First-principles data

[MACE-MPA-0+D3(BJ) (machine-learned potential)] hexagonal Al1 Ga1 In2 S6 (space group P-6m2, hexagonal): volume = 20.6 A^3/atom